Computed values

Q: What does GGA-PBEsol give for Ti substituting for Al at the Σ7 (321)[-111] symmetric tilt grain boundary in CsCl-type RuAl (one solute atom per 1.00 nm²) (remark: not checked against measurements)?
A: The segregation energy from a substitutional site in bulk RuAl (negative if bound) (most stable site) is 0.05 eV.

Task: estimate the GGA-PBEsol result for the RuAl(110)/O-terminated α-quartz SiO$_{2}$(0001) coincidence interface with Si substituted on Al sites (areal solute density 1/1.26 nm⁻², commensurate 10:6 surface cells, θ = 0°, ε(SiO$_{2}$) = 1.1%, -1%) (remark: not checked against measurements; an idealized interface, with no sites tried inside the SiO2; the partner has distorted; the interface was relaxed in a higher electronic state).
Answer: segregation energy from a substitutional site in bulk RuAl (negative if bound) (most stable site) 0.00 eV

Task: estimate the RPBE result for Co occupying Al sites at the coincidence-lattice interface of RuAl(110) against Si-terminated SiC(111) of the 3C polytype (areal solute density 1/1.64 nm⁻², commensurate 13:20 surface cells, θ = 16.1°, ε(SiC) = 0.8%, -1.3%) (remark: not checked against measurements; an idealized interface, with no sites tried inside the SiC).
Answer: segregation energy from a substitutional site in bulk RuAl (negative if bound) (most stable site) -0.72 eV

Q: What does r2SCAN meta-GGA give for Ni substituting for Al at the coincidence interface of RuAl(110) with Ti-terminated TiN(111) (substituting for Al 1.5 Å from the interface plane, one solute atom per 1.64 nm², matched at 13:21 surface cells, rotated by 11.3°, TiN strained by 1.7% and -1.2%) (remark: not checked against measurements; an idealized interface, with no sites tried inside the TiN)?
A: The segregation energy from a substitutional site in bulk RuAl (negative if bound) is -0.30 eV.